Calculated properties

With PBEsol on r2SCAN+rVV10 geometries, we obtain for bulk layered hexagonal (P63/mmc) AlN (remark: not checked against measurements) an energy relative to bulk wurtzite (P63mc) of 183.6 meV per cation.